DFT results

Calculations on an O atom (neighbours Ga at 1.93 Å (which has 4 O), Zn at 1.93 Å (4 O), In at 2.10 Å (5 O), Zn at 2.34 Å (5 O); H at 2.04 Å; 1.78 Å from the defect) at an O vacancy holding one H (charge -1; as H on metal; the missing O was bonded to 1 In, 1 Ga and 2 Zn; nearest metals Ga at 1.2 Å, Ga at 1.7 Å, Ga at 2.8 Å, Zn at 3.0 Å and In at 3.3 Å) in amorphous InGaZnO4 (cooled at 3 K/ps) with HSE06 ΔSCF on r²SCAN geometries (remark: not checked against measurements; a learned potential made the glass; it may ionize in a larger cell; metals trap two of the electrons, and in HSE06 such forms are almost never as stable as charge +1; without the cell's charged background, about 0.2 eV higher per unit of positive charge) yield an oxygen 1s core-level binding energy minus its mean value in the film without defects of -0.75 eV.